Relaxed structures from a DFT study of an Al vacancy near the interface of Si3N4 on the polar faces of Al0.25Ga0.75N

They can include metastable forms and reference structures, such as a clean host or a free molecule. Learned potentials proposed many of the starting structures, and made any amorphous part.

A periodic cell (Al19Ga55H21N146Si50, net moment 1 μB), relaxed in r2SCAN:
291
Lattice="11.4786 0 0 -0.4415 11.4701 0 -0.3003 -0.2072 23.7841" pbc="T T T"
H 7.29 10.311 0.018
N 9.911 1.097 0.241
N 0.036 6.675 0.527
N 9.166 4.414 0.674
N 6.956 1.994 0.783
N 3.826 2.73 0.839
N 6.088 5.036 0.767
N 2.129 8.89 0.829
N 10.562 9.68 0.8
N 4.3 11.09 0.777
N 0.761 3.661 0.859
N 8.3 7.373 0.918
N 5.244 8.053 0.91
N 3.119 5.812 0.959
N 7.467 10.419 1.006
N 1.62 0.417 1.226
Ga 8.72 2.51 1.191
Ga 10.138 7.852 1.319
Al 9.259 10.958 1.297
Ga 6.54 0.284 1.412
Ga 5.671 3.207 1.403
Ga 2.526 4.103 1.447
Ga 10.955 4.875 1.402
Ga 7.835 5.572 1.444
Ga 1.792 7.033 1.36
Al 0.818 10.118 1.43
Ga 3.388 0.947 1.469
Al 4.769 6.279 1.453
Ga 6.985 8.633 1.542
Ga 3.899 9.339 1.492
N 8.804 2.514 3.216
N 9.242 10.941 3.211
N 10.963 4.865 3.324
N 10.11 7.856 3.284
N 0.878 10.067 3.327
N 6.544 0.208 3.363
N 3.521 0.958 3.4
N 5.67 3.329 3.362
N 2.601 4.072 3.408
N 7.834 5.549 3.367
N 4.842 6.339 3.376
N 1.742 7.115 3.368
N 6.96 8.617 3.45
N 3.909 9.324 3.419
N 0.412 1.742 3.579
Ga 1.739 0.416 3.948
Ga 10.082 1.237 3.921
Ga 7.008 2.019 3.917
Ga 9.213 4.285 3.943
Al 3.058 5.838 3.916
Ga 10.552 9.656 3.931
Ga 3.91 2.771 3.997
Ga 0.833 3.574 3.954
Al 6.098 5.063 3.976
Ga -0.027 6.622 3.992
Ga 8.343 7.344 3.973
Al 5.23 8.082 4.014
Al 2.158 8.845 4
Ga 7.468 10.436 3.961
Ga 4.372 11.14 4.037
N 3.012 5.85 5.849
N 1.722 0.446 5.92
N 10.101 1.229 5.89
N 7 1.961 5.893
N 3.907 2.753 5.938
N 0.79 3.56 5.928
N 9.26 4.3 5.897
N 6.117 5.047 5.861
N -0.022 6.567 5.944
N 8.347 7.363 5.91
N 5.204 8.135 5.894
N 2.178 8.852 5.899
N 10.549 9.657 5.879
N 7.438 10.458 5.914
N 4.387 11.13 5.986
Al 6.564 0.217 6.528
Ga 0.4 1.742 6.542
Ga 8.77 2.503 6.511
Ga 5.683 3.262 6.532
Ga 2.583 4.059 6.526
Al 10.99 4.808 6.52
Ga 7.885 5.56 6.495
Ga 4.785 6.324 6.518
Al 1.732 7.096 6.493
Ga 10.123 7.878 6.532
Ga 6.989 8.647 6.502
Al 3.906 9.368 6.527
Ga 9.223 10.919 6.543
Ga 3.476 0.966 6.575
Ga 0.845 10.138 6.563
N 6.549 0.218 8.433
N 10.999 4.795 8.418
N 7.836 5.557 8.431
N 1.736 7.098 8.383
N 6.955 8.629 8.447
N 3.932 9.332 8.415
N 3.436 1.004 8.534
N 0.428 1.702 8.522
N 8.767 2.504 8.454
N 5.643 3.286 8.492
N 2.623 4.01 8.488
N 4.837 6.318 8.477
N 10.115 7.915 8.474
N 0.856 10.19 8.531
N 9.223 10.916 8.493
Ga 9.208 4.315 9.028
Al 6.117 5.035 9.049
Ga -0.03 6.606 9.027
Ga 8.324 7.362 9.014
Al 5.232 8.093 9.03
Ga 10.099 1.239 9.107
Ga 6.991 2 9.093
Al 3.91 2.761 9.106
Ga 0.85 3.519 9.128
Ga 3.03 5.817 9.092
Ga 2.164 8.857 9.117
Ga 7.438 10.411 9.084
Ga 4.322 11.136 9.068
Al 1.728 0.457 9.168
Ga 10.567 9.695 9.194
N 6.135 5.003 10.943
N -0.011 6.645 10.95
N 8.35 7.384 10.923
N 5.218 8.089 10.916
N 3.911 2.768 11.005
N 9.2 4.315 10.951
N 2.971 5.844 11.039
N 7.437 10.413 11.045
N 4.27 11.05 11.008
N 1.695 0.458 11.096
N 10.076 1.298 11.052
N 7.046 1.982 11.064
N 0.824 3.497 11.13
N 2.187 8.807 11.083
N 10.565 9.757 11.212
Ga 10.973 4.869 11.525
Ga 6.472 0.169 11.591
Al 8.793 2.581 11.576
Ga 5.678 3.233 11.633
Ga 7.867 5.623 11.581
Ga 4.79 6.274 11.556
Ga 10.104 7.903 11.603
Ga 6.989 8.598 11.563
Al 3.935 9.269 11.609
Ga 3.485 0.972 11.71
Al 0.358 1.71 11.653
Al 1.675 7.072 11.677
Ga 2.609 4.06 11.782
Ga 9.136 11.028 11.756
Ga 0.951 10.119 11.867
H 0.23 1.513 13.231
H 3.739 1.131 13.291
N 6.093 0.006 13.421
N 8.942 2.947 13.383
N 6.98 8.285 13.45
N 10.793 5.203 13.452
N 8.075 5.773 13.497
N 5.009 6.111 13.453
N 1.394 7.152 13.549
N 9.993 7.82 13.496
N 4.059 8.694 13.556
N 5.577 3.146 13.727
N 2.952 4.278 13.657
N 9.019 -0.001 13.8
N 1.58 9.832 13.811
H 6.548 3.396 13.947
H -0.016 4.536 13.871
Si 9.147 4.567 13.932
Si 8.395 7.418 14.005
Si 5.489 7.62 14.042
H 4.262 9.628 13.951
Si -0.214 6.843 14.116
Si 4.555 4.659 14.211
H 0.442 2.654 14.288
Si 2.384 8.343 14.315
Si 5.598 1.344 14.443
H 9.32 10.974 14.351
Si 6.955 11.186 14.485
Si 8.834 1.724 14.561
N 0.55 3.389 15
N 7.256 1.388 15.143
Si 2.171 3.901 15.118
Si 0.897 10.604 15.102
N 1.525 0.806 15.369
N 10.669 10.647 15.518
N 9.199 4.32 15.601
N 3.367 2.741 15.707
N 8.46 7.858 15.713
N 4.653 0.466 15.769
N 10.092 1.837 15.762
N 5.685 7.657 15.754
N 6.586 10.18 15.79
N 4.705 4.84 15.944
N -0.388 6.792 15.868
Si 10.614 3.458 16.023
N 2.803 8.046 16.005
Si -0.102 0.808 16.12
Si 3.018 1.18 16.142
H 9.04 5.114 16.206
N 1.945 5.255 16.244
Si 7.031 8.59 16.293
Si 9.8 7.584 16.748
Si 4.367 7.93 16.747
N 1.279 10.022 16.744
Si 4.534 3.349 16.838
Si 5.261 10.866 16.776
H 6.42 2.071 16.931
Si 0.495 5.753 17.005
Si 3.437 5.397 17.052
Si -0.373 10.198 17.139
N 4.238 9.577 17.385
N 11.069 4.209 17.465
Si 2.502 9.165 17.45
N 5.692 2.373 17.584
H 6.802 6.055 17.697
N -0.15 0.316 17.844
N 2.583 1.356 17.788
N 10.291 8.92 17.788
N 9.392 6.436 17.943
N 6.837 0.125 18.033
N 4.051 6.704 17.951
N 7.075 8.768 18.007
N 3.486 4.008 18.054
H 2.021 0.621 18.191
H 8.746 2.142 18.448
N 0.6 6.749 18.44
Si 7.921 5.997 18.651
Si 7.359 10.363 18.73
Si 2.667 2.735 18.794
Si 10.048 3.891 18.9
Si 5.897 1.282 19.012
N 9.625 2.207 18.957
Si 10.353 0.69 19.245
N 8.342 4.43 19.193
Si 10.563 6.512 19.227
N 2.099 8.853 19.188
N 8.966 10.678 19.349
Si 10.1 9.3 19.489
Si 6.49 8.125 19.569
Si 4.262 6.275 19.675
N 4.964 -0.068 19.814
N 1.304 3.03 19.837
Si 1.6 7.268 19.794
N 10.918 4.975 19.927
N 3.819 2.296 19.968
N 5.417 4.901 20.018
N 2.56 5.862 20.127
N 7.492 6.868 20.105
N 4.883 7.924 20.125
N 6.398 2.473 20.242
N 9.893 7.776 20.168
N 6.624 9.756 20.167
Si 7.101 4.049 20.296
N 2.126 0.325 20.371
N -0.042 9.897 20.447
Si 1.704 10.067 20.43
Si 1.11 4.652 20.48
Si 4.888 3.37 20.619
Si 3.761 0.741 20.654
Si 4.759 9.732 20.653
Si 1.116 1.609 20.917
N 10.97 0.952 20.959
H -0.403 10.716 20.951
Si 8.694 7.378 21.324
N 0.701 7.366 21.407
H 0.151 8.225 21.369
N 3.12 9.879 21.534
Si 7.228 10.078 21.766
N 8.314 0.323 21.934
N 7.339 4.329 22.034
H 7.491 0.895 22.157
N 0.766 4.814 22.176
N 9.542 6.038 22.214
N 8.204 8.762 22.174
N 4.061 0.943 22.333
Si 9.775 1.314 22.271
N 4.494 3.648 22.271
N 5.513 10.139 22.26
N 1.648 2.26 22.431
N 10.095 3.054 22.365
H 5.457 6.144 22.392
Si -0.156 6.235 22.506
Si 8.954 4.415 22.686
Si 5.754 4.755 22.799
Si 4.039 10.83 22.813
Si 3.408 2.414 22.907
Si 0.372 3.346 22.978
H 1.906 8.652 23.591
H 10.203 9.436 23.561
H 7.94 7.313 23.69
H 4.973 7.899 23.673

A periodic cell (Al19Ga55H21N146Si50, charge +2, net moment 1 μB), relaxed in r2SCAN:
291
Lattice="11.4786 0 0 -0.4415 11.4701 0 -0.3003 -0.2072 23.7841" pbc="T T T"
H 7.025 10.223 0.036
N 0.834 0.877 0.295
N 0.031 6.64 0.534
N 9.161 4.389 0.674
N 6.912 1.956 0.756
N 3.806 2.713 0.825
N 0.772 3.623 0.848
N 6.084 5.013 0.765
N 2.125 8.854 0.822
N 10.546 9.633 0.786
N 4.259 11.057 0.776
N 1.673 0.269 0.862
N 8.278 7.342 0.917
N 5.216 8.012 0.909
N 3.109 5.777 0.963
N 7.361 10.351 0.984
Ga 8.6 2.566 1.239
Al 9.153 10.849 1.19
Ga 10.113 7.789 1.322
Ga 6.507 0.257 1.446
Ga 5.65 3.206 1.401
Ga 10.96 4.833 1.407
Ga 1.781 6.987 1.374
Ga 3.5 0.951 1.487
Ga 2.516 4.084 1.467
Ga 7.82 5.554 1.453
Al 4.754 6.245 1.465
Ga 3.892 9.293 1.503
Al 0.778 9.947 1.475
Ga 6.947 8.568 1.568
N 9.234 10.956 3.126
N 8.838 2.476 3.203
N 10.962 4.807 3.324
N 10.096 7.821 3.278
N 0.847 10.102 3.313
N 6.492 0.199 3.37
N 3.411 0.942 3.378
N 5.658 3.296 3.352
N 2.55 4.021 3.416
N 7.82 5.521 3.367
N 4.817 6.311 3.379
N 1.721 7.11 3.367
N 3.882 9.307 3.418
N 6.942 8.6 3.461
Ga 10.225 1.239 3.901
Ga 7.004 1.991 3.946
Al 3.027 5.814 3.934
Ga 10.508 9.637 3.917
Ga 1.592 0.493 4
Ga 3.891 2.754 4.013
Ga 0.79 3.474 3.991
Ga 9.203 4.267 3.956
Al 6.08 5.04 3.987
Ga -0.038 6.585 4.004
Ga 8.325 7.32 3.99
Al 5.207 8.06 4.032
Al 2.132 8.844 4.017
Ga 7.448 10.436 3.958
Ga 4.312 11.12 4.055
N 2.99 5.83 5.849
N 1.686 0.448 5.927
N 10.103 1.214 5.861
N 6.99 1.946 5.893
N 3.893 2.733 5.934
N 0.767 3.523 5.932
N 9.245 4.281 5.892
N 6.1 5.028 5.861
N -0.038 6.546 5.941
N 8.33 7.345 5.911
N 5.181 8.121 5.898
N 2.152 8.845 5.899
N 10.525 9.643 5.855
N 7.422 10.449 5.898
N 4.357 11.121 5.982
Al 6.545 0.202 6.534
Ga 8.766 2.482 6.513
Ga 5.67 3.248 6.548
Ga 2.567 4.04 6.541
Al 10.972 4.791 6.532
Ga 7.867 5.542 6.507
Ga 4.767 6.307 6.531
Al 1.714 7.081 6.505
Ga 10.105 7.863 6.537
Ga 6.972 8.634 6.508
Al 3.885 9.354 6.541
Ga 9.206 10.91 6.54
Ga 3.453 0.956 6.595
Ga 0.37 1.728 6.598
Ga 0.817 10.125 6.572
N 6.533 0.207 8.428
N 8.758 2.491 8.447
N 10.99 4.782 8.418
N 7.825 5.545 8.432
N 1.723 7.088 8.384
N 6.944 8.62 8.442
N 3.918 9.323 8.418
N 3.419 0.993 8.538
N 0.413 1.692 8.546
N 5.63 3.274 8.493
N 2.609 3.997 8.489
N 4.825 6.307 8.478
N 10.104 7.906 8.468
N 0.84 10.183 8.528
N 9.21 10.909 8.483
Ga 9.197 4.303 9.036
Ga -0.043 6.596 9.035
Ga 8.313 7.353 9.02
Al 5.221 8.084 9.036
Ga 10.081 1.226 9.125
Ga 6.981 1.988 9.099
Al 3.897 2.75 9.119
Al 6.106 5.025 9.059
Ga 3.019 5.808 9.101
Ga 2.151 8.847 9.125
Ga 7.427 10.401 9.088
Ga 4.309 11.125 9.081
Al 1.715 0.445 9.188
Ga 0.839 3.513 9.151
Ga 10.552 9.686 9.201
N 6.128 4.997 10.947
N 8.343 7.378 10.924
N 5.213 8.085 10.918
N 3.902 2.76 11.011
N 9.193 4.31 10.953
N 2.966 5.837 11.041
N -0.018 6.639 10.953
N 7.431 10.408 11.043
N 4.263 11.045 11.013
N 1.687 0.451 11.106
N 10.066 1.292 11.06
N 7.039 1.976 11.062
N 0.817 3.493 11.141
N 2.18 8.8 11.083
N 10.556 9.752 11.21
Ga 10.964 4.865 11.534
Ga 6.467 0.163 11.594
Al 8.784 2.578 11.584
Ga 5.671 3.226 11.636
Ga 7.859 5.619 11.588
Ga 4.785 6.271 11.56
Ga 10.097 7.898 11.607
Ga 6.984 8.595 11.567
Al 3.93 9.263 11.613
Ga 3.477 0.965 11.724
Al 0.349 1.704 11.666
Al 1.67 7.065 11.681
Ga 2.606 4.055 11.791
Ga 9.128 11.022 11.765
Ga 0.944 10.111 11.87
H 0.216 1.514 13.244
H 3.735 1.128 13.3
N 6.097 0.007 13.425
N 8.935 2.952 13.386
N 10.791 5.205 13.459
N 8.074 5.779 13.502
N 5.016 6.117 13.455
N 9.994 7.824 13.501
N 6.984 8.295 13.456
N 1.397 7.148 13.553
N 4.064 8.693 13.56
N 5.583 3.146 13.727
N 2.96 4.283 13.661
N 9.022 -0.001 13.799
N 1.591 9.828 13.803
H 6.557 3.396 13.94
H -0.015 4.541 13.873
Si 9.143 4.571 13.938
H 4.263 9.63 13.949
Si 8.397 7.423 14.009
Si 5.496 7.625 14.045
Si -0.212 6.846 14.117
Si 4.566 4.663 14.209
H 0.452 2.668 14.288
Si 2.39 8.34 14.312
H 9.325 10.975 14.346
Si 5.611 1.348 14.442
Si 6.961 11.184 14.485
Si 8.837 1.726 14.56
N 0.562 3.394 15.011
N 7.263 1.387 15.149
Si 2.182 3.909 15.123
Si 0.913 10.607 15.089
N 1.545 0.811 15.356
N 10.683 10.654 15.498
N 9.201 4.325 15.607
N 3.382 2.753 15.715
N 8.466 7.867 15.721
N 4.665 0.474 15.771
N 10.099 1.845 15.757
N 5.695 7.665 15.761
N 6.596 10.188 15.801
N 4.725 4.851 15.942
N -0.379 6.805 15.875
Si 10.62 3.467 16.021
N 2.812 8.052 16.009
Si -0.085 0.82 16.083
Si 3.035 1.188 16.133
H 9.046 5.126 16.204
N 1.959 5.261 16.258
Si 7.039 8.6 16.3
Si 9.808 7.596 16.748
Si 4.376 7.941 16.748
N 1.284 10.03 16.738
Si 4.561 3.361 16.831
Si 5.267 10.872 16.772
H 6.435 2.067 16.925
Si 3.459 5.408 17.047
Si 0.507 5.766 17.004
Si -0.368 10.207 17.118
Si 2.51 9.177 17.438
N 4.246 9.587 17.393
N 11.075 4.225 17.465
N 5.715 2.38 17.585
H 6.801 6.073 17.701
N -0.137 0.33 17.814
N 2.604 1.36 17.784
N 10.29 8.943 17.793
N 6.849 0.127 18.045
N 9.398 6.457 17.954
N 4.068 6.714 17.955
N 7.085 8.786 18.026
N 3.526 4.023 18.059
H 2.026 0.632 18.177
H 8.761 2.172 18.385
N 0.605 6.763 18.449
Si 7.926 6.01 18.647
Si 7.372 10.377 18.745
Si 2.696 2.749 18.77
N 9.613 2.226 18.943
Si 10.056 3.914 18.886
Si 5.919 1.289 19.004
Si 10.361 0.711 19.175
N 8.351 4.446 19.194
Si 10.568 6.531 19.232
N 2.106 8.869 19.186
N 8.973 10.711 19.376
Si 10.106 9.32 19.49
Si 6.506 8.137 19.573
Si 4.273 6.284 19.666
N 4.983 -0.071 19.829
N 1.325 3.063 19.799
Si 1.61 7.286 19.789
N 10.924 4.989 19.934
N 3.825 2.303 19.974
N 5.434 4.909 20.032
N 2.571 5.881 20.127
N 7.496 6.872 20.115
N 4.897 7.941 20.13
N 6.414 2.472 20.248
N 9.896 7.798 20.184
N 6.654 9.772 20.206
Si 7.111 4.055 20.286
N 2.14 0.334 20.361
Si 1.701 10.077 20.417
Si 1.132 4.68 20.456
N -0.04 9.915 20.457
Si 3.775 0.747 20.644
Si 4.903 3.374 20.611
Si 4.748 9.728 20.639
N 11 0.999 20.877
Si 1.157 1.651 20.856
H -0.394 10.74 20.948
Si 8.699 7.359 21.324
N 0.707 7.386 21.418
H 0.154 8.242 21.373
N 3.11 9.873 21.535
Si 7.18 9.964 21.84
N 7.356 4.32 22.035
Si 9.885 1.404 22.144
N 0.799 4.842 22.167
N 9.553 6.034 22.222
N 8.187 8.7 22.241
N 8.347 0.337 22.321
N 4.057 0.932 22.338
N 4.518 3.644 22.272
N 5.49 10.108 22.289
N 1.69 2.311 22.373
N 10.146 3.082 22.385
H 5.483 6.149 22.402
H 7.503 0.901 22.52
Si -0.144 6.243 22.496
Si 8.96 4.426 22.685
Si 5.769 4.754 22.79
Si 4.005 10.811 22.801
Si 3.425 2.423 22.878
Si 0.43 3.382 22.958
H 10.233 9.374 23.546
N 9.319 0.559 23.57
H 1.886 8.611 23.584
H 7.913 7.301 23.691
H 4.949 7.851 23.672

A periodic cell (Al19Ga55H21N146Si50, charge +1, net moment 2 μB), relaxed in r2SCAN:
291
Lattice="11.4786 0 0 -0.4415 11.4701 0 -0.3003 -0.2072 23.7841" pbc="T T T"
H 7.277 10.321 0.01
N 9.91 1.098 0.24
N 0.027 6.671 0.526
N 9.165 4.41 0.669
N 6.954 1.995 0.775
N 3.823 2.725 0.834
N 6.086 5.034 0.756
N 2.129 8.886 0.818
N 10.562 9.679 0.795
N 4.302 11.086 0.769
N 0.747 3.66 0.852
N 8.291 7.371 0.907
N 5.239 8.053 0.887
N 7.463 10.421 0.997
N 1.614 0.428 1.103
N 3.093 5.797 1.062
Ga 8.721 2.501 1.183
Ga 10.122 7.862 1.313
Al 9.257 10.961 1.285
Ga 6.538 0.285 1.408
Ga 5.672 3.199 1.399
Ga 10.94 4.871 1.403
Ga 7.843 5.569 1.438
Ga 1.716 7.084 1.388
Al 0.819 10.142 1.416
Ga 3.376 0.918 1.452
Ga 2.487 3.99 1.473
Al 4.842 6.294 1.453
Ga 6.989 8.641 1.532
Ga 3.9 9.346 1.484
N 8.801 2.514 3.21
N 9.238 10.941 3.202
N 10.957 4.864 3.322
N 10.107 7.855 3.277
N 0.874 10.074 3.313
N 6.538 0.208 3.356
N 3.508 0.959 3.385
N 5.664 3.327 3.354
N 2.597 4.085 3.402
N 7.824 5.55 3.359
N 4.814 6.332 3.351
N 1.748 7.104 3.356
N 6.95 8.613 3.438
N 3.902 9.324 3.407
N 0.415 1.742 3.576
Ga 10.072 1.234 3.921
Ga 7.008 2.016 3.917
Ga 9.202 4.282 3.945
Ga 10.546 9.659 3.928
Ga 1.744 0.408 3.968
Ga 3.915 2.761 3.999
Ga 0.817 3.581 3.972
Al 6.095 5.054 3.974
Al 3.051 5.836 3.963
Ga -0.046 6.619 3.996
Ga 8.336 7.345 3.972
Al 5.222 8.091 4.011
Al 2.154 8.857 3.997
Ga 7.462 10.437 3.958
Ga 4.368 11.145 4.033
N 1.717 0.447 5.923
N 10.1 1.23 5.884
N 6.995 1.962 5.887
N 3.9 2.754 5.931
N 0.788 3.561 5.929
N 9.256 4.301 5.893
N 6.108 5.051 5.852
N 3.006 5.85 5.861
N -0.022 6.568 5.938
N 8.343 7.363 5.904
N 5.197 8.131 5.883
N 2.171 8.849 5.889
N 10.546 9.657 5.873
N 7.433 10.457 5.907
N 4.381 11.13 5.978
Al 6.56 0.217 6.529
Ga 8.766 2.503 6.514
Ga 5.68 3.263 6.536
Ga 2.58 4.054 6.544
Al 10.983 4.81 6.526
Ga 7.88 5.561 6.497
Ga 4.786 6.327 6.532
Al 1.726 7.099 6.507
Ga 10.117 7.881 6.535
Ga 6.985 8.647 6.504
Al 3.902 9.368 6.527
Ga 9.218 10.918 6.544
Ga 3.474 0.965 6.583
Ga 0.393 1.741 6.555
Ga 0.838 10.136 6.569
N 6.545 0.218 8.429
N 10.997 4.795 8.417
N 7.833 5.556 8.428
N 1.732 7.098 8.387
N 6.951 8.629 8.443
N 3.929 9.331 8.411
N 3.434 1.004 8.533
N 0.425 1.703 8.523
N 8.765 2.504 8.451
N 5.639 3.286 8.488
N 2.62 4.009 8.492
N 4.835 6.319 8.479
N 10.112 7.914 8.471
N 0.853 10.189 8.529
N 9.22 10.916 8.489
Ga 9.205 4.314 9.032
Ga -0.035 6.606 9.034
Ga 8.32 7.362 9.018
Al 5.23 8.094 9.036
Ga 10.095 1.238 9.112
Ga 6.988 1.999 9.096
Al 3.909 2.759 9.114
Ga 0.846 3.519 9.139
Al 6.115 5.034 9.056
Ga 3.027 5.818 9.101
Ga 2.163 8.858 9.125
Ga 7.435 10.411 9.087
Ga 4.32 11.134 9.073
Al 1.725 0.456 9.174
Ga 10.564 9.695 9.199
N 6.135 5.002 10.945
N 8.349 7.383 10.923
N 5.217 8.089 10.918
N 3.91 2.766 11.008
N 9.199 4.314 10.951
N 2.971 5.843 11.042
N -0.012 6.644 10.952
N 7.437 10.413 11.044
N 4.269 11.05 11.008
N 1.693 0.456 11.095
N 10.075 1.297 11.053
N 7.045 1.982 11.063
N 0.823 3.496 11.133
N 2.187 8.806 11.084
N 10.563 9.756 11.211
Ga 10.971 4.868 11.531
Ga 6.471 0.169 11.594
Al 8.792 2.58 11.58
Ga 5.677 3.231 11.638
Ga 7.866 5.622 11.586
Ga 4.79 6.273 11.561
Ga 10.103 7.902 11.607
Ga 6.989 8.598 11.567
Al 3.935 9.269 11.615
Ga 3.482 0.97 11.716
Al 0.357 1.708 11.659
Al 1.675 7.071 11.682
Ga 2.609 4.058 11.788
Ga 9.135 11.028 11.762
Ga 0.95 10.118 11.872
H 0.229 1.509 13.235
H 3.725 1.125 13.293
N 6.096 0.009 13.423
N 8.943 2.947 13.386
N 10.796 5.201 13.456
N 8.077 5.772 13.499
N 5.012 6.11 13.456
N 9.996 7.819 13.498
N 6.983 8.285 13.452
N 1.397 7.15 13.551
N 4.062 8.693 13.559
N 5.58 3.144 13.729
N 2.956 4.277 13.66
N 9.024 -0.002 13.801
N 1.582 9.832 13.811
H 6.552 3.395 13.948
H -0.014 4.535 13.875
Si 9.149 4.566 13.937
Si 8.398 7.416 14.007
Si 5.492 7.619 14.044
H 4.265 9.628 13.954
Si -0.211 6.841 14.118
Si 4.559 4.657 14.214
H 0.445 2.654 14.295
Si 2.387 8.343 14.316
Si 5.608 1.345 14.449
H 9.324 10.972 14.351
Si 6.96 11.183 14.485
Si 8.839 1.723 14.565
N 0.553 3.389 15.007
N 7.262 1.385 15.148
Si 2.175 3.9 15.121
Si 0.901 10.605 15.102
N 1.53 0.807 15.371
N 10.673 10.648 15.519
N 9.203 4.32 15.606
N 3.372 2.742 15.712
N 8.465 7.856 15.715
N 4.659 0.467 15.772
N 10.095 1.837 15.767
N 5.689 7.655 15.756
N 6.59 10.178 15.79
N 4.712 4.839 15.947
N -0.382 6.792 15.871
Si 10.617 3.458 16.029
N 2.808 8.046 16.008
Si -0.097 0.809 16.12
Si 3.024 1.18 16.143
H 9.041 5.115 16.21
N 1.951 5.254 16.248
Si 7.036 8.588 16.293
Si 9.806 7.583 16.748
Si 4.371 7.931 16.748
N 1.284 10.024 16.745
Si 4.541 3.349 16.841
Si 5.266 10.865 16.774
H 6.426 2.071 16.931
Si 0.501 5.752 17.005
Si 3.444 5.397 17.052
Si -0.368 10.197 17.139
Si 2.508 9.168 17.447
N 4.244 9.577 17.389
N 11.074 4.21 17.473
N 5.7 2.373 17.588
H 6.807 6.051 17.7
N -0.145 0.315 17.846
N 2.59 1.354 17.792
N 10.299 8.918 17.791
N 9.399 6.436 17.947
N 6.847 0.122 18.033
N 4.055 6.704 17.953
N 7.082 8.765 18.008
N 3.496 4.01 18.06
H 2.018 0.623 18.188
H 8.765 2.143 18.429
N 0.608 6.745 18.447
Si 7.928 5.997 18.651
Si 7.367 10.36 18.728
Si 2.669 2.737 18.791
Si 10.058 3.889 18.906
Si 5.912 1.278 19.008
N 9.629 2.207 18.965
Si 10.357 0.687 19.243
N 8.351 4.431 19.199
Si 10.569 6.514 19.228
N 2.105 8.854 19.189
N 8.973 10.675 19.354
Si 10.108 9.3 19.49
Si 6.496 8.124 19.565
Si 4.269 6.278 19.671
N 4.972 -0.065 19.816
N 1.304 3.033 19.835
Si 1.608 7.271 19.792
N 10.928 4.978 19.94
N 3.809 2.304 19.981
N 5.425 4.904 20.028
N 2.568 5.865 20.137
N 7.497 6.868 20.107
N 4.889 7.923 20.127
N 6.396 2.473 20.245
N 9.903 7.776 20.174
N 6.629 9.755 20.166
Si 7.104 4.046 20.289
N 2.132 0.324 20.373
Si 1.708 10.068 20.429
Si 1.125 4.656 20.477
N -0.035 9.894 20.454
Si 3.766 0.744 20.648
Si 4.887 3.373 20.615
Si 4.766 9.731 20.647
Si 1.12 1.608 20.911
N 10.976 0.952 20.961
H -0.397 10.712 20.958
Si 8.696 7.382 21.32
N 0.71 7.372 21.418
H 0.164 8.233 21.376
N 3.126 9.875 21.535
Si 7.234 10.075 21.762
N 8.319 0.323 21.928
N 7.346 4.324 22.032
H 7.494 0.899 22.131
N 0.788 4.823 22.19
N 9.546 6.037 22.216
N 8.208 8.759 22.18
N 4.068 0.942 22.332
Si 9.783 1.309 22.268
N 4.49 3.656 22.275
N 5.52 10.135 22.261
N 1.653 2.267 22.425
N 10.107 3.056 22.364
H 5.46 6.144 22.394
Si -0.16 6.24 22.492
Si 8.96 4.414 22.68
Si 5.768 4.751 22.78
Si 4.045 10.827 22.802
Si 3.407 2.408 22.895
Si 0.369 3.342 22.966
H 1.896 8.651 23.58
H 10.203 9.439 23.555
H 7.935 7.317 23.679
H 4.984 7.92 23.651
